{"formula": "gaseous BCl2(NMe3)", "case": "name: dichloro(trimethylamine)boron", "xc": "ωB97M-V//ωB97X-D3(BJ)", "cation relaxation energy (E_relaxed − E_neutral geometry) [eV]": -1.20}
{"formula": "gaseous CHF2O", "case": "name: difluoromethoxy radical", "xc": "ωB97M-V//ωB97X-D3(BJ)", "positive-ion energy change on relaxing from the neutral's geometry (ion undergoes rearrangement) [eV]": -5.93, "anion relaxation energy (E_relaxed − E_neutral geometry) [eV]": -0.61}
{"formula": "gaseous RuF3Cl", "case": "name: chlorotrifluororuthenium", "xc": "ωB97M-V//ωB97X-D3(BJ)", "remark": "a ground state's spin is unsure; spin-contaminated", "cation relaxation energy (E_relaxed − E_neutral geometry) [eV]": -1.17}
{"formula": "gaseous Si(vinyl)4", "case": "name: tetravinylsilane", "xc": "ωB97M-V//ωB97X-D3(BJ)", "positive-ion energy change on relaxing from the neutral's geometry (ion undergoes rearrangement) [eV]": -2.13}
{"formula": "gaseous MoFCl4", "case": "name: tetrachlorofluoromolybdenum", "xc": "ωB97M-V//ωB97X-D3(BJ)", "cation relaxation energy (E_relaxed − E_neutral geometry) [eV]": -0.29, "anion relaxation energy (E_relaxed − E_neutral geometry) [eV]": -0.37}
{"formula": "gaseous B(O)Me", "case": "name: methyloxoboron", "xc": "ωB97M-V//ωB97X-D3(BJ)", "cation relaxation energy (E_relaxed − E_neutral geometry) [eV]": -0.40}
{"formula": "gaseous CH2I2", "case": "name: diiodomethane", "xc": "ωB97M-V//ωB97X-D3(BJ)", "positive-ion energy change on relaxing from the neutral's geometry (ion undergoes rearrangement) [eV]": -0.33, "change in anion energy upon optimization from the neutral structure to loosely bound fragments [eV]": -0.92}
{"formula": "gaseous SnHF", "case": "name: fluorohydridotin", "xc": "ωB97M-V//ωB97X-D3(BJ)", "cation relaxation energy (E_relaxed − E_neutral geometry) [eV]": -0.15, "anion relaxation energy (E_relaxed − E_neutral geometry) [eV]": -0.08}